Computed values

| compound | symmetry | system | functional | d$_{min}$(He–X) in bulk, X = any neighboring atom, charge state 0 [Å] | Löwdin partial charge of He in the bulk for the 0 charge state [e] | relaxation volume in the bulk, charge state 0 [Å^3] |
|---|---|---|---|---|---|---|
| Si | Fd-3m | interstitial He at the perfect 60° dislocation, Burgers vector 1/2⟨110⟩, line along ⟨110⟩, glide plane (111), core structure: glide set, with a 5/7 ring and its core atoms paired along the line, one defect per 15.4 Å of line | r²SCAN | 2.40 | 0.06 | 4.4 |